Computed values

At the DFT-HSE06 level, HfCu<sub>2</sub>Cs<sub>2</sub>Te<sub>4</sub> (C222, orthorhombic) shows a D<sub>calc</sub> of 5.760 g cm⁻³, a mean NN distance of 2.962 Å, an a of 6.277 Å, a b of 15.76 Å, a c of 6.306 Å and an average Hf-site bond length (4 nearest neighbors) of 2.717 Å.
At the WC level, Ir<sub>2</sub>TiWO<sub>8</sub> (Cmm2, orthorhombic) (remark: doubtful: it includes the strain energy of another functional's geometry) shows a formation energy per atom of -1.7 eV per atom.
At the HSE06+D3(BJ) level, XeC<sub>2</sub>O<sub>4</sub>F<sub>2</sub> (C2/m, monoclinic) (remark: doubtful: it includes the strain energy of another functional's geometry) shows a formation energy per atom of -1.0 eV per atom.
According to DFT-PBEsol, Fe<sub>3</sub>Mn (Pmma, orthorhombic) (uniaxial [100] strain of +4.5%) has an a of 4.100 Å, a b of 3.946 Å, a c of 5.437 Å, a D<sub>calc</sub> of 8.400 g cm⁻³, a mean NN distance of 2.389 Å and a smallest first-neighbour distance of manganese of 2.377 Å.